Simulation summary

Task: estimate the PBEsol result for SrAlB2O6 (No. 148) (under 6 GPa).
Answer: volume 10.2 Å³ per atom

Task: estimate the PET-OMAD-S (machine-learned potential) result for Mg3STe2 (No. 156).
Answer: volume 29.4 Å³ per atom